First-principles data

| formula | symmetry | method | volume [Å³/atom] |
|---|---|---|---|
| Ta5Pd2 | I4/mmm | SOGGA | 16.6 |
| KSnSeS2 | P1 | PBEsol | 28.6 |